Simulation summary

Formula, Case, Theory, Remark, Intrinsic activation energy (adsorbed state to transition state) [eV], TS energy relative to isolated reactants [eV], "Ea,rev [eV]", Overall Ea (max. rise from any state to a later state) [eV]
otherwise passivated Si(001)-(2×1):H surface, "reaction SiH2Br2(g) → SiH2Br* + Br* (dissociative adsorption) at the two atoms of one dimer (bare Si and bare Si), cell area 2.36 nm²", HSE06-D3(BJ)//r²SCAN+rVV10, r2SCAN+rVV10 missed its lab check on barriers, -0.01, -0.68, 2.13, 0.00